[PBEsol] Cl₄FeK [P2₁/c], magnetic moments reversed on every other (010) plane: theoretical band gap = 1.30 eV
[LDA] MoS₃SeW, two-dimensional structure, uniaxially strained in-plane by +0.8%, normal to a shortest lattice vector (remark: doubtful): E_vac − E_CBM = 4.54 eV
[r2SCAN] PbZnSSe [P4/mmm], at 2 GPa: cell parameter a = 3.950 angstrom, lattice parameter c = 5.748 angstrom, crystallographic density Dx = 7.105 g/cm^3, avg. NN distance rNN = 2.793 angstrom, distance from zinc to the closest atom in its first coordination shell = 2.793 angstrom, largest Zn–ligand distance in the first coordination shell = 2.874 angstrom
[PBE] Bi₃CoTb [Pbcm]: average volume per atom = 25.6 Å³/atom
[PBE] AlCdS₇Y₃ [P6₃]: average electron effective mass = 0.56 mₑ
[PBEsol] La2OSe2 [P21/c], -1.6% biaxial strain in the (001) plane: cell parameter a = 8.739 angstrom, b-axis lattice constant = 7.277 angstrom, lattice parameter c = 7.463 angstrom, crystallographic density Dx = 6.411 g/cm^3, avg. NN distance rNN = 2.616 angstrom, distance from lanthanum to the closest atom in its first coordination shell = 2.375 angstrom
[TPSS] NaLiCl2 [P4/mmm]: elastic constant C13 = 13.45 GPa, elastic constant C33 = 52.95 GPa, elastic constant C44 = 15.92 GPa, νH = 0.232, polycrystalline P-wave velocity = 4.925 km s⁻¹, polycrystalline transverse sound velocity = 2.910 km s⁻¹
[LDA (VWN)] fluorite-type H₂Mg (remark: doubtful: it includes the strain energy of another functional's geometry): energy relative to the rutile phase = 90.00 meV atom⁻¹
[Stillinger-Weber (force field)] wurtzite SZn, (0001) biaxial strain, ε = +2%: energy relative to the unstrained structure = 4.617 meV atom⁻¹, average in-plane stress (tensile positive) = 1.893 GPa
[MACE-MPA-0 (machine-learned potential)] Al₂NP [P3m1] (remark: without LO-TO splitting): highest-frequency Γ mode without LO–TO splitting = 642 cm^-1
[r2SCAN] AsIn₄PSb₂ [P3m1], -2.25% (0001) biaxial strain, out-of-plane dimension fixed: energy relative to the unstrained structure = 12.71 meV atom⁻¹, average in-plane stress (tensile positive) = -3.039 GPa
[PBE+D3+SOC] 4H-Br₂Cd: theoretical band gap = 2.77 eV; vs experimental value: Br2Cd (R-3m): band gap = 4.5 eV
[r2SCAN] Y3Sc4N7 [Cm], -3% biaxial strain in the (001) plane: largest Y–ligand distance in the first coordination shell = 2.400 angstrom, strain perpendicular to the (001) plane = 1.506 %
[PBEsol+D3] Lu₂O₃ [P-3m1]: theoretical smallest direct gap = 3.847 eV; vs experimental value: Lu2O3 (cubic, Ia-3): band gap = 5.8 eV
[r2SCAN+rVV10] ReSeTe [P-3m1]: near-Fermi-level density of states (DOS, window half-width ≈ 0.2 eV) = 0.731 states/eV per atom
[MACE-MPA-0 (machine-learned potential)] BiMn₂O₇V [Cm], (001) biaxial strain, ε = -2%: energy relative to the unstrained structure = 6.271 meV atom⁻¹, average in-plane stress (tensile positive) = -4.031 GPa